SrHg2F8 [I422] was studied in r2SCAN meta-GGA, where its root-mean-square displacement of strontium along the c axis at 298 K equals 0.103 Å, its rms displacement of Sr perpendicular to c at 298 K equals 0.132 Å, its root-mean-square displacement of mercury along the c axis at 298 K equals 0.144 Å, its rms displacement of Hg perpendicular to c at 298 K equals 0.115 Å, its root-mean-square displacement of fluorine along the c axis at 298 K equals 0.190 Å and its rms displacement of F perpendicular to c at 298 K equals 0.161 Å. Within r2SCAN meta-GGA, SrAg₂SiSeS₃ [P1] is found to have a root-mean-square displacement of sulfur atoms along a at 298 K of 0.114 Å, a root-mean-square displacement of sulfur atoms along b at 298 K of 0.111 Å and a root-mean-square displacement of sulfur along the c axis at 298 K of 0.119 Å.